Computed values

When CaAu₄In₂Al [R3̄m, No. 166] is calculated with r2SCAN meta-GGA, the absorption cross section per unit volume of a small sphere in water from 400 to 700 nm is 12 μm²/μm³ and the absorption cross section per unit volume of a small sphere in water from 700 to 1350 nm is 3.6 μm²/μm³. When Sc₂CoIn [P4/mmm, No. 123] is calculated with r2SCAN meta-GGA, the absorption cross section per unit volume of a small sphere in water from 400 to 700 nm is 11 μm²/μm³ and the absorption cross section per unit volume of a small sphere in water from 700 to 1350 nm is 7.3 μm²/μm³. When Y2CuAl3 [P3m1] is calculated with r2SCAN meta-GGA, the absorption cross section per unit volume of a small sphere in water from 400 to 700 nm is 16 μm²/μm³ and the absorption cross section per unit volume of a small sphere in water from 700 to 1350 nm is 5.2 μm²/μm³. When MoRuP [P-62m] is calculated with r2SCAN meta-GGA, the absorption cross section per unit volume of a small sphere in water from 400 to 700 nm is 9.9 μm²/μm³ and the absorption cross section per unit volume of a small sphere in water from 700 to 1350 nm is 2.6 μm²/μm³.